AgAuBiCu (space group P3m1)
functional: AM05
remark: doubtful: it includes the strain energy of another functional's geometry
ΔH<sub>f</sub>: 0.33 eV/atom

Al<sub>2</sub>InP<sub>3</sub> (space group Pmm2), +2% [010] uniaxial strain
functional: r²SCAN
volume per atom: 22.3 Å³ per atom